DFT results

[transition-state theory on rev-vdW-DF2//r²SCAN+rVV10 (no better than guessing on published processes)] bare C54-TiSi2(001) versus amorphous SiO2 with 4.1 OH per nm², initial uptake of bis(acetylacetonato)dicarbonylruthenium with no inhibitor, precursor at 10 Pa (remark: this method missed its lab check on sticking probabilities; first steps on ideal surfaces, not a film's selectivity; one patch of a glass that a learned potential made; the slab has a lower form; this approach missed its lab check on selectivity; uptake on SiO2 is rough; uptake on TiSi2(001) may be too high): log10 of the uptake rate on TiSi2(001) over that on SiO2 (250 °C) = 11.5, log10 of the uptake rate on TiSi2(001) over that on SiO2 (350 °C) = 10.0